Simulation summary

r²SCAN run on a Ga dangling bond (backed by two As and one O) near the interface of Al2O3 on cation-terminated In0.5Ga0.5As(001), 0.5 Å into the In0.5Ga0.5As from interface 2, the lower cation-terminated (001) face of In0.5Ga0.5As against Al2O3, total charge +1, reaction: Ga-H + H on an anion → bare Ga + H2 (remark: one path at one site in one model; not checked against measurements) finished: reactant-state energy relative to the separated neutral dangling bond, H2 gas molecule and hole at the top of the In0.5Ga0.5As valence band = -1.37 eV, E_TS relative to isolated DB⁰ + H2(g) + h⁺ at the In0.5Ga0.5As VBM = -0.58 eV, energy of the reaction end point, taking the isolated charge-neutral dangling bond plus H2(g) plus a hole at the In0.5Ga0.5As VBM as zero = -0.86 eV